First-principles data

lithium radium chloride (LiRaCl₃) (Pm-3m)
functional: time-dependent r2SCAN
main peak of electron energy loss by TDDFT: 23.7 eV

BaH₂S₂ (R-3m)
functional: time-dependent LDA
main peak of electron energy loss by TDDFT: 22.8 eV

niobium aluminum boride (NbAl₃B₈) (P6/mmm)
functional: time-dependent r2SCAN
main peak of electron energy loss by TDDFT: 23.2 eV

A15 Mo₃Pt (Pm-3n)
functional: time-dependent r2SCAN
main peak of electron energy loss by TDDFT: 26.1 eV

lithium aluminum chloride (LiAlCl₄) (I-4)
functional: time-dependent LDA
main peak of electron energy loss by TDDFT: 19.8 eV

niobium iron boride (NbFeB) (P-62m)
functional: time-dependent LDA
main peak of electron energy loss by TDDFT: 23.9 eV

rubidium sulfide (Rb₂S₃) (Cmc2₁)
functional: time-dependent LDA
main peak of electron energy loss by TDDFT: 22.5 eV

K-Li-Ca-Au compound K₂LiCaAu (P2₁/m)
functional: time-dependent r2SCAN
main peak of electron energy loss by TDDFT: 3.8 eV

Li₂SiS₃ (Cmc2₁)
functional: time-dependent LDA
main peak of electron energy loss by TDDFT: 18.2 eV

tungsten boride (WB) (Pnma)
functional: time-dependent r2SCAN
main peak of electron energy loss by TDDFT: 26.8 eV

EuAl₂O(BO₃)₂ (R32)
functional: time-dependent LDA
main peak of electron energy loss by TDDFT: 24.5 eV

tungsten boride (W₂B₇) (P6₃/mmc)
functional: time-dependent r2SCAN
main peak of electron energy loss by TDDFT: 26.2 eV

lithium barium magnesium silicide (Li₂BaMg₂Si₂) (R-3m)
functional: time-dependent r2SCAN
main peak of electron energy loss by TDDFT: 12.0 eV

titanium tantalum carbide (TiTa₄C₅) (I4/m)
functional: time-dependent LDA
main peak of electron energy loss by TDDFT: 25.8 eV

Li2MgPH (P4/mbm)
functional: time-dependent LDA
main peak of electron energy loss by TDDFT: 15.1 eV

ordered Ge₀.₅Si₀.₅O₂ (I4₁md)
functional: time-dependent r2SCAN
main peak of electron energy loss by TDDFT: 27.3 eV

Ru₂Os₄B₇H (P6₃/mmc)
functional: time-dependent r2SCAN
main peak of electron energy loss by TDDFT: 29.1 eV

europium chloride (EuCl₉) (R-3)
functional: time-dependent LDA
main peak of electron energy loss by TDDFT: 23.3 eV

Li₂BeSiS₄ (I-4)
functional: time-dependent r2SCAN
main peak of electron energy loss by TDDFT: 19.3 eV

platinum boride (PtB₂) (R-3m)
functional: time-dependent LDA
main peak of electron energy loss by TDDFT: 24.6 eV

Ta3Mo2Rh3Si4 (Pm)
functional: time-dependent LDA
main peak of electron energy loss by TDDFT: 22.8 eV

Li2Se (P4/nmm)
functional: time-dependent LDA
main peak of electron energy loss by TDDFT: 15.3 eV

cesium potassium yttrium chloride (Cs₂KYCl₆) (Fm-3m)
functional: time-dependent LDA
main peak of electron energy loss by TDDFT: 21.4 eV

aluminum chromium oxide (AlCrO₃) (R3c)
functional: time-dependent r2SCAN
main peak of electron energy loss by TDDFT: 25.8 eV